r2SCAN meta-GGA run on (100)-oriented YSe₂ surface (space group P2₁/c, No. 14), terminated by half a layer of Se, with Y beneath finished: average surface stress (fxx + fyy)/2 (positive in tension) = 1.2 N/m
r2SCAN+rVV10 run on (0001)-oriented Ba₄RhAuZn₂ surface (space group P6̄m2, No. 187), Ba-terminated, with AuZn beneath finished: work function = 2.51 eV
r2SCAN meta-GGA run on (100)-oriented Ag₂GeO₃ surface (space group Cmc2₁, No. 36), AgO-terminated, with GeO beneath finished: outward displacement of the outermost O atoms relative to the slab centre = 0.03 angstrom, outward displacement of the outermost Ag atoms relative to the slab centre = -0.10 angstrom
r2SCAN+rVV10 run on PtSe4 (space group P21/c), (100) surface, ending in Se over Se and Pt finished: E_cleav = 25.3 meV Å⁻², average surface stress (fxx + fyy)/2 (positive in tension) = 0.0 N/m
r2SCAN with HSE06 band edges run on sulvanite (Cu₃VS₄), Va_S, in the growth that favours it most (remark: further charges may be stable) finished: midgap formation energy = 2.62 eV
r2SCAN meta-GGA run on Na (space group Im-3m), (100) surface, ending in Na over Na finished: work function = 2.66 eV [experimental value: Na (Im-3m): work function = 2.7 eV (polycrystal)]
HSE06 hybrid DFT run on CaV2O6 (space group C2/m), N on O's site, site 4i at 0.25 0 0.4 (remark: further charges may be stable) finished: triple donor level (2+/3+) above Ev = 1.25 eV, triple donor level (2+/3+) below Ec = 3.26 eV, double donor level (+/2+) above Ev = 1.46 eV, double donor level (+/2+) below Ec = 3.05 eV, donor level (0/+) above Ev = 1.52 eV, donor level (0/+) below Ec = 2.99 eV
r2SCAN with HSE06 band edges run on LiBeP (space group P4/nmm), Al on Be's site finished: donor level (0/+) above Ev = 1.75 eV, donor level (0/+) below Ec = 0.02 eV
r2SCAN+rVV10 run on (001)-oriented As₂TeSe₂ surface (space group C2/m, No. 12), As-terminated, with Se and Te beneath finished: average surface stress (fxx + fyy)/2 (positive in tension) = 0.2 N/m
r2SCAN with HSE06 band edges run on Hf₃SnO₈ (space group P2, No. 3), Al_Hf, site 1c at 0.5 0.5 0 finished: acceptor level (-/0) above Ev = 1.49 eV, acceptor level (-/0) below Ec = 4.02 eV
HSE06 hybrid DFT run on Si-I, Bi_Si-Bi_Si finished: binding energy Eb (energy cost of separating the pair) for Bi_Si⁺ + Bi_Si⁺ ⇌ (Bi_Si–Bi_Si)²⁺ = -0.45 eV, binding energy Eb (energy cost of separating the pair) for Bi_Si⁰ + Bi_Si⁺ ⇌ (Bi_Si–Bi_Si)⁺ = -0.14 eV, binding energy Eb (energy cost of separating the pair) for Bi_Si⁰ + Bi_Si⁰ ⇌ (Bi_Si–Bi_Si)⁰ = 0.14 eV
HSE06 hybrid DFT run on sphalerite ZnTe, Moᵢ finished: triple donor level (2+/3+) above Ev = 0.16 eV, triple donor level (2+/3+) below Ec = 2.16 eV, double donor level (+/2+) above Ev = 0.79 eV, double donor level (+/2+) below Ec = 1.53 eV, donor level (0/+) above Ev = 1.44 eV, donor level (0/+) below Ec = 0.88 eV
r2SCAN+rVV10 with HSE06 band edges run on Hg₂ZnTe₃ (space group Cc, No. 9), v_Te, site 4a at 0.14 0.08 0.38 finished: transition level (0/2+) above Ev = 0.29 eV, transition level (0/2+) below Ec = 0.37 eV, transition level (2-/0) above Ev = 0.63 eV, transition level (2-/0) below Ec = 0.03 eV
r2SCAN meta-GGA run on YScPd (space group Pnma), (100) surface, ending in Y over Sc finished: work function = 2.77 eV
r2SCAN with HSE06 band edges run on Y₃ScO₆ (space group R3̄, No. 148), Zr_Sc, site 3b at 0 0 0.5, in the growth that favours it most finished: defect formation energy at the valence band maximum (q = +1) = -4.50 eV, defect formation energy at the valence band maximum (q = 0) = 0.74 eV, defect formation energy at the valence band maximum (q = -1) = 6.22 eV, defect formation energy at the valence band maximum (q = -2) = 12.16 eV, defect formation energy at the valence band maximum (q = -3) = 18.28 eV
r2SCAN meta-GGA run on ScAu (space group Pm3̄m, No. 221), dilute Al impurity (remark: it replaces Au) finished: enthalpy of dissolution per solute atom at saturation = -0.03 eV, volume change of the host lattice = 0.2 Å³ per solute atom
r2SCAN+rVV10 on a learned potential's paths run on LaYAsS (space group R3m, No. 160), interstitial S (Sᵢ) diffusion, path: the easiest finished: barrier height for migration = 1.61 eV
r2SCAN+U run on TbVO3 (space group Pnma), (100) surface, ending in 2 O over Tb (remark: 4f moments left out) finished: μ_loc (topmost V atoms) = 1.42 μB
HSE06 hybrid DFT run on h-BN (space group P63/mmc), Al on B's site next to C on N's site (remark: some electrons of Al_B(-2) may be the host's own) finished: binding energy Eb (energy cost of separating the pair) for Fermi level at the conduction band minimum = -1.09 eV
r2SCAN+rVV10 with HSE06 band edges run on SrTeSe2 (space group Pm), Br on Se's site, site 2c at 0.51 0.25 0.14, in the growth that favours it most finished: midgap formation energy = 0.64 eV
r2SCAN meta-GGA run on zinc-blende SiGe (space group F4̄3m, No. 216), Hᵢ-Oᵢ, an ordered alloy finished: metastable donor level (0/+) above Ev = 0.53 eV, metastable acceptor level (-/0) above Ev = 0.24 eV
r2SCAN meta-GGA run on HoCu4Cd (space group F-43m), (110) surface, ending in HoCu2Cd over 2 Cu and, on the other side, ending in 2 Cu over HoCu2Cd finished: mean surface energy γ = 1.62 J m-2, isotropic part of the mean tensile surface stress = 1.0 N/m
r2SCAN meta-GGA run on hexagonal WSi2 (space group P6222), neutral W vacancy, W-rich finished: energy of formation = 1.77 eV
r2SCAN+rVV10 run on CdMgSe (48.6% Cd) (space group F4̄3m, No. 216), substitutionally disordered alloy finished: V/N = 27.1 Å3/atom
HSE06 hybrid DFT run on (101̄2)-oriented Sc₂O₂S surface (space group P6₃/mmc, No. 194), Sc-terminated, with O beneath, from the bulk band edges finished: ionization energy = 4.56 eV
r2SCAN+rVV10 run on (101̄0)-oriented La₅Sb₃ surface (space group P6₃/mcm, No. 193), Sb-terminated, with La beneath finished: work function = 3.47 eV
r2SCAN meta-GGA run on (111)-oriented Y₆Zn₂₃ surface (space group Fm3̄m, No. 225), Zn-terminated, with 3 Zn beneath finished: work function = 3.76 eV
r2SCAN+rVV10 with HSE06 band edges run on Na₃Tm₂InSe₆ (space group C2/m, No. 12), Tm_In, in the growth that favours it most (remark: Its formation energy is below zero at every Fermi level, so either the crystal takes up this defect in bulk, or a competing phase that would limit it isn't listed) finished: defect formation energy at the valence band maximum (q = 0) = -0.20 eV
r2SCAN+rVV10 run on (001)-oriented La₆Ge₂Te₃Se surface (space group C2/m, No. 12), Se-terminated, with La beneath finished: work function = 3.80 eV
HSE06 hybrid DFT run on (010)-oriented BaSb₂B₄O₁₂ surface (space group C2/c, No. 15), terminated by 2 O, with Ba (out of BaB₂), 2 B (out of BaB₂), 2 O and 2 O beneath, from the bulk band edges finished: ionization energy = 9.53 eV
r2SCAN meta-GGA run on (100)-oriented CaCu₂O₃ surface (space group Pmmn, No. 59), CaCu₂O₃-terminated, with CaCu₂O₃ beneath, from the bulk band edges finished: ionization energy = 4.60 eV
r2SCAN meta-GGA run on LiTaO₃ (space group R3c, No. 161), interstitial P (Pᵢ) diffusion, rhombohedral, net charge +5 (remark: In r2SCAN a form with the displaced host atom further from the guest, or the host further rearranged, lies up to 1.1 eV below the lowest compact form; The lowest form's or the saddle's largest moves, in the smaller cell and then in HSE06, add up to over 0.8 Å, so HSE06's value is less sure) finished: E_mig for 3D diffusion = 2.41 eV